DFT results

| Compound | Symmetry | System | Method | Remark | Result |
|---|---|---|---|---|---|
| non-crystalline In–Ga–Zn oxide with [In]:[Ga]:[Zn] = 2:3:1 | - | Ga atom (bonded to 4 O at 1.82 to 1.88 Å) (the lower in coupling of 2 such), sample 1, generated by quenching, no defect introduced | LAK on r2SCAN geometries | such values missed their lab check; a learned potential made the glass | C_Q (e²qQ/h) of ⁷¹Ga -10.8 MHz |
| the reaction CHNH* → CH* + NH* on Al-terminated RuAl(100) | - | - | harmonic transition-state theory on r2SCAN+rVV10//rev-vdW-DF2 | the same calculation in rev-vdW-DF2 missed its lab check on barriers | log10(kf/s⁻¹) at 200 °C 0.2; log10(kf/s⁻¹) at 300 °C 2.5; log10(kf/s⁻¹) at 400 °C 4.1; log10 of the reverse rate constant in s⁻¹ at 300 °C, per site at unit coverages 4.8 |
| the reaction CH3C* → CH3* + C* on Si/Ti-terminated C54-TiSi2(131) (axes a < b < c) | - | - | rev-vdW-DF2 | this method missed its lab check; the surface itself rearranges | reaction barrier measured from the adsorbed reactant 1.44 eV |
| gas-phase dissociative electron attachment e⁻ + MeN=CH2 → CH3NCH⁻ + H | - | parent molecule: N-methylmethanimine | B2GP-PLYP-D3(BJ)//ωB97X-D3(BJ) | not checked against measurements | thermochemical threshold at 0 K 3.57 eV |
| bulk ZnCl₂ crystal | Pna21 | etch reaction ZnCl2(s) + PMe3(g) → ZnCl2(PMe3)(g) | rev-vdW-DF2//r2SCAN+rVV10 | only r2SCAN+rVV10 has a lab check's verdict | overall energy of reaction per atom etched 0.33 eV |
| dissociation of cyclo[CH(SiH)CHCHCHCH]* into cyclo[CH(Si)CHCHCHCH]* and H* on Sc/Si-terminated ScSi(010) (c < a < b setting) | - | - | harmonic transition-state theory on optB88-vdW//rev-vdW-DF2 | the same calculation in rev-vdW-DF2 missed its lab check on barriers | log10 of the reverse rate constant in s⁻¹ at 300 °C, per site at unit coverages 8.0 |
| B20 GaPd | - | at the r2SCAN equilibrium geometry | PBEsol | - | Sharvin conductance per unit area through the (001) plane 0.462 ×10¹⁵ S/m²; Sharvin conductance per unit area through the (110) plane 0.441 ×10¹⁵ S/m²; Sharvin conductance per unit area through the (111) plane 0.462 ×10¹⁵ S/m² |
| SrZnSb2 | Pnma | r2SCAN structure, axes b < c < a | r2SCAN + Boltzmann transport with a constant mean free path | this method missed its lab check; without dispersion, so weakly bound layers or chains may lie too far apart; its Fermi surface is small, so slight doping could change this greatly | ordinary low-field Hall coefficient RH for B ∥ a at 295 K (negative for electrons) 512 ×10⁻¹⁰ m³/C; ordinary Hall effect (OHE) coefficient in a weak b-axis magnetic field at 295 K (negative for electrons) 251 ×10⁻¹⁰ m³/C; 295 K low-field ordinary Hall coefficient (B along c, electrons negative, holes positive) 121 ×10⁻¹⁰ m³/C; low-field ordinary Hall constant at 295 K, averaged over field directions (positive if hole-like) 295 ×10⁻¹⁰ m³/C |
| single Ti atom adsorbed on a suspended 2H-WTe₂ monolayer | - | - | HSE06 | the same atoms are lower as another defect; such values missed their lab check | (+/0) donor level above the valence band 0.22 eV; (+/0) donor level below the conduction band 1.31 eV; defect level ε(+1/0) with respect to the vacuum level -4.78 eV |
| Sn-alloyed polar Pca2₁ HfO₂ with Sn on 3.12% of cation sites | - | no applied stress, random alloy modelled by one Hf₃₁SnO₆₄ SQS, single-domain, axis convention: 1 the longest axis, 3 parallel to P on the fluorite-referenced branch | r2SCAN | not checked against measurements | C11 368 GPa; C22 414 GPa; C33 406 GPa; C23 130 GPa; C13 101 GPa; C12 140 GPa |
| gas-phase dissociation ZnCl2(NHMe2) → ZnCl2 + HNMe2 | - | - | PBE0-D3(BJ)//ωB97X-D3(BJ) | not checked against measurements | BDE(0 K) 1.06 eV |
| CoCl₂(10-14) with an extra CoCl₂ formula unit | - | reaction Co* + 2 Cl* + CH4(g) → CoCl(CH3)(g) + HCl(g) at the added Co atom (originally bonded to 4 Cl), lateral cell area of 1.49 nm² | rev-vdW-DF2//r2SCAN+rVV10 | r2SCAN+rVV10 missed its lab check on which materials etch; its electronic state is in doubt | overall energy of reaction per atom etched 3.15 eV |